Simulation summary

* InGaZnO4 (amorphous), Ga atom (bonded to 4 O; 3.65 Å from the defect) at interstitial H (charge -1; as H on metal; nearest metals Zn at 1.7 Å, Zn at 1.8 Å, Ga at 3.0 Å, Ga at 3.0 Å and Zn at 3.2 Å): r2SCAN meta-GGA (remark: such values missed their lab check; a learned potential made the glass; usually not the lowest form at this charge) gallium-71 quadrupolar coupling C_Q -21.3 MHz, quadrupole asymmetry parameter η 0.20
* In-Ga-Zn oxide (amorphous, 4:2:3 metal atomic ratio), Ga atom (bonded to 5 O; 3.66 Å from the defect) at an O vacancy (charge +2; the missing O was bonded to 3 In; nearest metals In at 2.3 Å, In at 2.4 Å, In at 2.7 Å, Ga at 3.0 Å and Zn at 3.1 Å): r2SCAN meta-GGA (remark: such values missed their lab check; a learned potential made the glass; includes a lasting rearrangement of the glass) gallium-71 quadrupolar coupling C_Q 7.3 MHz, quadrupole asymmetry parameter η 0.73
* In-Ga-Zn oxide (amorphous, 2:2:1 metal atomic ratio), Ga atom (bonded to 4 O at 1.83 to 1.93 Å), melt-quench model no. 1, without defects: LAK on r2SCAN geometries (remark: such values missed their lab check; a learned potential made the glass) gallium-71 quadrupolar coupling C_Q 19.8 MHz
* amorphous Ga2O3, Ga atom (bonded to 4 O at 1.77 to 1.87 Å), defect-free, quenched sample 4: r2SCAN with semicore states (remark: such values missed their lab check; a learned potential made the glass) gallium-71 quadrupolar coupling C_Q -28.2 MHz
* amorphous In-Ga oxide (In:Ga = 1:1), Ga atom (bonded to 4 O; 3.77 Å from the defect) at interstitial H (charge -1; as a hydroxyl; nearest metals Ga at 2.3 Å, In at 2.5 Å, In at 2.8 Å, In at 3.1 Å and In at 3.4 Å): HSE06 on r2SCAN geometries (remark: such values missed their lab check; a learned potential made the glass; metals trap two of the electrons, and in HSE06 such forms are almost never as stable as charge +1; includes a lasting rearrangement of the glass) gallium-71 quadrupolar coupling C_Q 20.7 MHz
* amorphous In-Ga-Zn oxide (In:Ga:Zn = 1:2:1), Ga atom (bonded to 5 O; 3.82 Å from the defect) at interstitial H (charge -1; as H on metal; nearest metals Zn at 1.6 Å, In at 2.2 Å, Ga at 2.2 Å, Ga at 3.3 Å and Zn at 3.6 Å): LAK on r2SCAN geometries (remark: such values missed their lab check; a learned potential made the glass; usually not the lowest form at this charge; includes a lasting rearrangement of the glass; the sign means little, as η is near 1) gallium-71 quadrupolar coupling C_Q -21.2 MHz
* In-Ga-Zn oxide (amorphous, 1:1:4 metal atomic ratio), Ga atom (bonded to 4 O; 2.74 Å from the defect) at an O vacancy (charge +2; the missing O was bonded to 1 In, 1 Ga and 1 Zn; nearest metals In at 2.3 Å, Zn at 2.5 Å, Ga at 2.7 Å, In at 3.4 Å and In at 3.5 Å): HSE06 on r2SCAN geometries (remark: such values missed their lab check; a learned potential made the glass) gallium-71 quadrupolar coupling C_Q -20.7 MHz
* indium gallium oxide (amorphous, 3 In per 1 Ga), Ga atom (neighbours O at 1.82, 1.87, 2.06 and 2.34 Å; H at 1.55 Å; nearest metal Ga at 2.87 Å; 1.55 Å from the defect) at an O vacancy holding two H (charge 0; as two H on metals; the missing O was bonded to 1 In and 2 Ga; nearest metals Ga at 1.9 Å, Ga at 2.0 Å, In at 2.3 Å, In at 3.2 Å and Ga at 3.2 Å): LAK on r2SCAN geometries (remark: such values missed their lab check; a learned potential made the glass; the sign means little, as η is near 1) gallium-71 quadrupolar coupling C_Q -34.3 MHz, quadrupole asymmetry parameter η 0.93